{"compound": "orthorhombic Y3CuSi2", "space_group": "Pnma", "method": "r²SCAN", "Bader volume averaged over Y sites [Å³]": 17.4, "Bader volume averaged over Cu sites [Å³]": 20.2, "Bader volume averaged over Si sites [Å³]": 30.9}
{"compound": "rhombohedral Mg4Rh2Ag", "space_group": "R-3m", "method": "r²SCAN", "N_4d(E_F) of Rh in states/(eV·Rh atom)": 0.33, "N_4d(E_F) of Ag in states/(eV·Ag atom)": 0.043}
{"compound": "monoclinic LiTl2TbCl6", "space_group": "P2_1/c", "method": "r²SCAN+rVV10", "hole eff. mass (5° from ab-plane normal) [m₀]": 1.2, "b-axis hole mass m_h,b [m₀]": 2.1, "effective hole mass along a direction 5° from the a axis [m₀]": 3.2}
{"compound": "monoclinic Pa2IBr8", "space_group": "C2/m", "method": "r²SCAN+rVV10", "Bader volume averaged over Pa sites [Å³]": 20.2, "Bader volume averaged over I sites [Å³]": 52.7, "Bader volume averaged over Br sites [Å³]": 39.9}
{"compound": "orthorhombic SrAuInGa2", "space_group": "Imm2", "method": "r²SCAN", "Fermi-level density of states g(E_F) in the presence of SOC [per eV per atom]": 0.33}
{"compound": "trigonal FrBiMnCl6", "space_group": "P312", "method": "r²SCAN+U+rVV10 shifted to the HSE06 gap", "ordinary refractive index at 589 nm": 1.83, "n_c(589 nm)": 1.80}
{"compound": "monoclinic BeGa2I4", "space_group": "Cm", "method": "r²SCAN+rVV10", "energy above the hull (EAH) [meV/atom]": 102, "atomisation energy per atom [eV atom⁻¹]": 2.64, "mass density [g/cc]": 4.54, "DFT+SOC formation energy [eV atom⁻¹]": -0.376}
{"compound": "monoclinic Ca8RhZn2", "space_group": "C2/m", "method": "r²SCAN", "remark": "metallic, and in good metals electrons carry most of the heat", "bulk modulus divided by modulus of rigidity": 2.67, "v_l [km s⁻¹]": 3.77, "shear wave velocity [km s⁻¹]": 1.89, "average sound velocity [km s⁻¹]": 2.12, "Debye temperature [K]": 202, "minimum lattice thermal conductivity κ_min [W m⁻¹ K⁻¹]": 0.43}
{"compound": "rhombohedral Li3UNp3S8", "space_group": "R-3m", "method": "r²SCAN", "formation energy from the elements [eV atom⁻¹]": -1.87}
{"compound": "tetragonal Au2Zn", "space_group": "I4/mmm", "method": "r²SCAN", "ε′(633 nm)": -17, "Im(ε) at 633 nm": 6.6}
{"compound": "Ba8PtP2", "space_group": "C2/m", "method": "r²SCAN", "ρλ product along the least favorable axis [×10⁻¹⁶ Ω m²]": 173, "transport spin polarization P_t [%]": 82}
{"compound": "orthorhombic CsAs2Se3", "space_group": "Pnma", "method": "HSE", "theoretical E_g [eV]": 2.08}